Computed values

TM run on KP (No. 19), silicon-on-phosphorus substitution (SiP) (6-fold site), sublattice concentration 1/16 finished: net spin moment of the cell = 1 μB, largest spin moment on one atom = 0.150 μB
PBEsol run on MgIrGe (No. 129), (001) face, 12.3 Å thin film finished: surface energy = 0.9 J/m2
HSE06 run on CaAu6Zn6 (No. 191), neutral zinc antisite on the gold site (ZnAu) (14-fold site), supercell size: 39 atoms finished: density of states within about 0.4 eV of the Fermi level = 0.286 states/eV per atom
PBEsol run on LaPt2B (No. 153) finished: density of states within about 0.4 eV of the Fermi level = 0.339 states/eV per atom